Calculations on monoclinic NiPd3(001) surface (C2/c) (d_slab = 4.4 Å) with DFT-PBEsol yield an E_vac − EF of 5.3 eV.